Calculated properties

formula  system  method  remark  result
amorphous Al$_2$O$_3$ surface with an OH density of 7.2 nm⁻²  reaction SiH3Me → SiH2Me* + H* (SiH3Me = methylsilane), cell footprint 1.11 nm²  HSE06-D3(BJ)//r2SCAN+rVV10  r2SCAN+rVV10 missed its lab check on barriers; one patch of a glass that a learned potential made; the slab has a lower form  apparent barrier (transition state vs. separated reactants) 0.40 eV
amorphous SiO$_2$ surface with an OH density of 4.1 nm⁻²  reaction O-H* + Ru(EtCp)2 → O-Ru(EtCp)* + EtCpH (Ru(EtCp)2 = bis(ethylcyclopentadienyl)ruthenium) at a full inhibitor layer of bis(dimethylamino)dimethylsilane (bound by SiMe2(NMe2)2 + H* → SiC4H12N* + C2H7N; 2.1 per nm²), cell footprint 1.45 nm²  ωB97M-V//r2SCAN+rVV10  not checked against measurements; one patch of a glass that a learned potential made; the slab has a lower form  apparent barrier (transition state vs. separated reactants) 2.30 eV; transition-state energy relative to the adsorbed state 3.21 eV; reaction energy to the adsorbed products, relative to the separated reactants 1.61 eV; reaction energy from the separated reactants to the separated products 2.25 eV
amorphous ZrSiO4  reaction Si-O + H2O → Si-OH + H-O of one molecule with one Si-O bond, at one 1.64 Å bond picked as typical, with the attacked Si bonded to 4 O, and the leaving O to 1 Si and 2 Zr at angles of 113° and 132° to the bond  r2SCAN on r2SCAN+rVV10 geometries  barely checked against measurements; a learned potential made the glass; other bonds change too; probably about 0.2 eV too low, to judge by coupled cluster on molecules; the search is unsure in glasses with a metal; the highest of 3 saddles; the H passes by way of another atom; a higher saddle may lie on the way  energy of the transition state with respect to the separated reactants (free molecule and glass) 1.32 eV
amorphous HfO2 with 6.7 OH per nm²  reaction O-H* + SiMe2(nBu)(NMe2) → O-SiMe2(nBu)* + HNMe2 (SiMe2(nBu)(NMe2) = butyl(dimethylamino)dimethylsilane), 1.19 nm² cell  HSE06-D3(BJ)//r2SCAN+rVV10  r2SCAN+rVV10 missed its lab check on barriers; one patch of a glass that a learned potential made  apparent barrier (transition state vs. separated reactants) -0.37 eV
organosilicate glass (SiCOH) with CH2 as a quarter of its bridges (modelled as Si32C16O48H32)  reaction Si-C + H2 → Si-H + H-C of one molecule with one Si-C bond, at one 1.87 Å bond picked for a low product, with the attacked Si bonded to 2 O and 2 C, and the leaving C to 2 H and 2 Si at angles of 107°, 111° and 116° to the bond  r2SCAN on r2SCAN+rVV10 geometries  barely checked against measurements; the glass is a bond-switching model; other bonds change too; probably about 0.2 eV too low, to judge by coupled cluster on molecules  energy of the transition state with respect to the separated reactants (free molecule and glass) 2.84 eV; E$_a$ (from the molecule's lowest state next to the bond) 2.88 eV
β-Si$_3$N$_4$(0001) surface terminated with 6.0 OH nm⁻² and 6.0 NH nm⁻²  reaction O-H* + MoOF4 → O-MoOF3* + HF, cell footprint 1.50 nm²  r2SCAN+rVV10  this method missed its lab check on barriers; from a constrained structure, not a true saddle; the slab has a lower form  apparent barrier (transition state vs. separated reactants) -0.02 eV
clean Ru(0001) surface  reaction [C4H9S]* + Hf(OtBu)4 → OtBu* + [C4H9S]Hf(OtBu)3 (Hf(OtBu)4 = tetrakis(tert-butoxo)hafnium) at a full inhibitor layer of butanethiol (bound by BuSH → C4H9S* + ½ H2; 5.7 per nm²), less one molecule per cell,, cell footprint 1.57 nm²  rev-vdW-DF2//r2SCAN+rVV10  not checked against measurements; a surface atom is drawn up, over an unknown barrier; an inhibitor lifts off the surface, over an unknown barrier; from a constrained structure, not a true saddle  apparent barrier (transition state vs. separated reactants) 6.16 eV; transition-state energy relative to the adsorbed state 6.87 eV
clean Pt(111) surface  reaction Ru(chd)(CO)3 → C9H7O3Ru* + H* (by C-H scission; Ru(chd)(CO)3 = tricarbonyl(1,3-cyclohexadiene)ruthenium), cell footprint 1.07 nm²  RPBE//r2SCAN+rVV10  r2SCAN+rVV10 missed its lab check on barriers; its electronic state is in doubt  apparent barrier (transition state vs. separated reactants) 0.56 eV
amorphous Si$_{36}$N$_{22}$C$_{28}$H$_{54}$ (SiCN:H, [H] = 39 at.%)  reaction Si-CH3 + H2O → Si-OH + CH4 of one molecule with one Si-CH3 bond, one bond chosen as representative, 1.87 Å long, coordination 2 N + 2 C at the attacked Si and 3 H + 1 Si at the leaving C, angles to the bond at that C 110°, 111°, 113°  r2SCAN on r2SCAN+rVV10 geometries  barely checked against measurements; the glass is a bond-switching model; probably about 0.2 eV too low, to judge by coupled cluster on molecules  energy of the transition state with respect to the separated reactants (free molecule and glass) 2.05 eV; E$_a$ (from the molecule's lowest state next to the bond) 2.53 eV
clean Mo(110) surface  reaction [C2H5O]* + Ru(EtCp)2 → EtCp* + [C2H5O]Ru(EtCp) (Ru(EtCp)2 = bis(ethylcyclopentadienyl)ruthenium) at a full inhibitor layer of ethanol (bound by EtOH → C2H5O* + ½ H2; 5.9 per nm²), cell footprint 1.54 nm²  rev-vdW-DF2//r2SCAN+rVV10  not checked against measurements; a structure isn't fully relaxed; an inhibitor lifts off the surface, over an unknown barrier; from a constrained structure, not a true saddle  apparent barrier (transition state vs. separated reactants) 5.07 eV; transition-state energy relative to the adsorbed state 5.66 eV
clean C54-TiSi$_2$(001) surface  reaction MoO2Cl2 → MoOCl2* + O* at a full inhibitor layer of ethanol (bound by EtOH → C2H5O* + H*; 5.1 per nm²), cell footprint 1.57 nm²  rev-vdW-DF2//r2SCAN+rVV10  not checked against measurements; from a constrained structure, not a true saddle; the inhibitors move aside, over an unknown barrier; the slab has a lower form; the top may be a constrained point on the way into the layer  apparent barrier (transition state vs. separated reactants) -0.06 eV; ΔE$_{TS}$ = E$_{TS}$(with inhibitor) − E$_{TS}$(without inhibitor), best site on each surface 4.83 eV
AlN(0001) surface terminated by NH$_2$ on three quarters of the top Al and by NH$_3$ on the remaining quarter  reaction NH2* + butanal → N=C4H8* + H2O, cell footprint 1.00 nm²  HSE06-D3(BJ)//r2SCAN+rVV10  r2SCAN+rVV10 missed its lab check on barriers; a higher saddle may lie on the way; a lower path may exist; other bonds change too; the polar slab has an unscreened field  apparent barrier (transition state vs. separated reactants) 1.56 eV
clean Cu(111) surface  reaction HfCl4 → HfCl3* + Cl* at a full inhibitor layer of hexafluoroacetylacetone (enol) (bound by Hhfac → C5HO2F6* + ½ H2; 2.7 per nm²), cell footprint 1.48 nm²  rev-vdW-DF2//r2SCAN+rVV10  not checked against measurements; the inhibitors move aside, over an unknown barrier; the top may be a constrained point on the way into the layer  apparent barrier (transition state vs. separated reactants) 0.70 eV; ΔE$_{TS}$ = E$_{TS}$(with inhibitor) − E$_{TS}$(without inhibitor), best site on each surface 1.34 eV
clean (100)-oriented TiN surface  reaction MoO2Cl2 → MoO2Cl* + Cl* at a full inhibitor layer of diethyl sulfide (bound by Et2S → C2H5S* + C2H5*; 2.2 per nm²), less one molecule per cell,, cell footprint 1.78 nm²  optB88-vdW//r2SCAN+rVV10  not checked against measurements; from a constrained structure, not a true saddle  apparent barrier (transition state vs. separated reactants) -2.85 eV; transition-state energy relative to the adsorbed state 1.18 eV; ΔE$_{TS}$ = E$_{TS}$(with inhibitor) − E$_{TS}$(without inhibitor), best site on each surface 0.63 eV
clean W(110) surface  reaction AlMe2(OiPr) → AlC4H10O* + CH3* (AlMe2(OiPr) = isopropoxodimethylaluminium) at a full inhibitor layer of acetylacetone (enol) (bound by Hacac → C5H7O2* + ½ H2; 2.7 per nm²), less one molecule per cell,, cell footprint 1.48 nm²  optB88-vdW//r2SCAN+rVV10  not checked against measurements; from a constrained structure, not a true saddle  apparent barrier (transition state vs. separated reactants) -2.20 eV; ΔE$_{TS}$ = E$_{TS}$(with inhibitor) − E$_{TS}$(without inhibitor), best site on each surface 0.34 eV
Cu$_2$O(100) with a bridging OH density of 5.6 nm⁻², as a model of the native oxide on Cu  reaction O-[C3H9Si]* + HfCl4 → O-HfCl3* + [C3H9Si]Cl at a full inhibitor layer of (dimethylamino)trimethylsilane (bound by SiMe3(NMe2) + H* → SiC3H9* + C2H7N; 2.8 per nm²), less one molecule per cell,, cell footprint 1.43 nm²  r2SCAN+rVV10  not checked against measurements  apparent barrier (transition state vs. separated reactants) 0.30 eV; transition-state energy relative to the adsorbed state 2.03 eV; reaction energy to the adsorbed products, relative to the separated reactants -0.56 eV; reaction energy from the separated reactants to the separated products -0.22 eV
a-Si:H with C_H = 10 at.% (simulation cell: H$_{12}$Si$_{108}$)  reaction Si-H + H2 → Si-H + H2 of one molecule with one Si-H bond, average of 3 typical bonds  PBE0-D3(BJ) on r2SCAN+rVV10 geometries  barely checked against measurements; a learned potential made the glass; some cells of the glass have a lower form; probably about 0.2 eV too low, to judge by coupled cluster on molecules  energy of the transition state with respect to the separated reactants (free molecule and glass) 2.41 eV
amorphous SiO2 with one OH group to six Si (modelled as Si36O75H6)  reaction Si-O + HF → Si-F + H-O of one molecule with one Si-O bond, at one 1.61 Å bond picked for a low transition state, with the attacked Si bonded to 4 O, and the leaving O to 2 Si at an angle of 130° to the bond  PBE0-D3(BJ) on r2SCAN+rVV10 geometries  barely checked against measurements; the glass is a bond-switching model; probably about 0.2 eV too low, to judge by coupled cluster on molecules; the attacked bond doesn't fully break  energy of the transition state with respect to the separated reactants (free molecule and glass) 0.60 eV; E$_a$ (from the molecule's lowest state next to the bond) 1.02 eV
SiOCN glass (H atomic fraction 11%, model stoichiometry Si$_{40}$O$_{40}$N$_{18}$C$_{10}$H$_{14}$)  reaction Si-N + HCl → Si-Cl + H-N of one molecule with one Si-N bond, cleavage of one 1.69 Å bond selected for a low-lying TS, attacked Si coordinated to 2 O and 2 N, departing N to 1 H and 2 Si at 117° and 135° relative to the cleaved bond  r2SCAN+rVV10  barely checked against measurements; the glass is a bond-switching model; probably about 0.2 eV too low, to judge by coupled cluster on molecules; the highest of 2 saddles; the attacked bond doesn't fully break; a higher saddle may lie on the way  energy of the transition state with respect to the separated reactants (free molecule and glass) 0.24 eV; E$_a$ (from the molecule's lowest state next to the bond) 0.80 eV
amorphous TiO$_2$ surface with an OH density of 4.1 nm⁻²  reaction O-H* + MoO2Cl2 → O-MoO2Cl* + HCl at a full inhibitor layer of butylphosphonic acid (bound by BuPO3H2 + OH* → PC4H10O3* + H2O; 3.4 per nm²), cell footprint 1.46 nm²  optB88-vdW//r2SCAN+rVV10  not checked against measurements; a higher saddle may lie on the way; an unconfirmed saddle; one patch of a glass that a learned potential made  apparent barrier (transition state vs. separated reactants) 2.26 eV; transition-state energy relative to the adsorbed state 3.00 eV; ΔE$_{TS}$ = E$_{TS}$(with inhibitor) − E$_{TS}$(without inhibitor), best site on each surface 3.03 eV